Calculated properties

At the r²SCAN level, CsSnI2Br perovskite (#123) (remark: doubtful: the cell and its end members may not have kept one structure) shows an energy relative to the composition-weighted average of CsSnI3 and CsSnBr3 in their Pm-3m forms of 3.177 meV per atom.